Q: What does r2SCAN+rVV10 give for Y7CuI12 (space group No. 148)?
A: The density is 5.17 g/cm³, the energy above competing phases is -1 meV/atom, the cohesive energy is 3.97 eV/atom and the states at Fermi level is 0.37 per eV per atom.

Task: estimate the DFT-r2SCAN result for Nb2VC3 (space group C2/m).
Answer: density 7.15 g/cm³, energy above competing phases 75 meV/atom, cohesive energy 7.29 eV/atom and states at Fermi level 0.36 per eV per atom

Q: What does DFT-r2SCAN give for Hf6Ni7Ga16 (space group No. 225)?
A: The density is 10.12 g/cm³, the energy above competing phases is 42 meV/atom, the cohesive energy is 4.49 eV/atom and the states at Fermi level is 0.30 per eV per atom.

Q: What does DFT-r2SCAN give for YInS3 (space group No. 19)?
A: The density is 4.51 g/cm³, the energy above competing phases is 52 meV/atom and the cohesive energy is 4.60 eV/atom.

Task: estimate the r2SCAN+rVV10 result for Na2HgSiTe4 (space group C2).
Answer: density 5.08 g/cm³, energy above competing phases 45 meV/atom and cohesive energy 2.73 eV/atom

Q: What does DFT-r2SCAN give for Ca12MnV7O32 (space group No. 1)?
A: The density is 3.56 g/cm³, the energy above competing phases is 2 meV/atom and the cohesive energy is 5.94 eV/atom.

Task: estimate the r2SCAN+U+rVV10 result for Ni7O8 (space group No. 225).
Answer: density 6.33 g/cm³ and energy above competing phases -8 meV/atom

Task: estimate the DFT-r2SCAN result for PrNi2Si2 (space group I4/mmm).
Answer: density 6.60 g/cm³, energy above competing phases -40 meV/atom and states at Fermi level 0.63 per eV per atom

Q: What does DFT-r2SCAN give for Zr2Cu2In (space group No. 136)?
A: The density is 7.90 g/cm³, the energy above competing phases is -61 meV/atom, the cohesive energy is 4.66 eV/atom and the states at Fermi level is 0.41 per eV per atom.

Task: estimate the DFT-r2SCAN result for Sr2(O2)F2 (space group No. 12).
Answer: density 4.38 g/cm³, energy above competing phases 17 meV/atom and cohesive energy 4.97 eV/atom

Task: estimate the r2SCAN+rVV10 result for LaCu2Sb2 (space group No. 63).
Answer: density 7.66 g/cm³, energy above competing phases 54 meV/atom, cohesive energy 4.24 eV/atom and states at Fermi level 0.25 per eV per atom

Q: What does DFT-r2SCAN give for Be2SnSiAs4 (space group I-4)?
A: The density is 4.68 g/cm³, the energy above competing phases is 14 meV/atom and the cohesive energy is 3.62 eV/atom.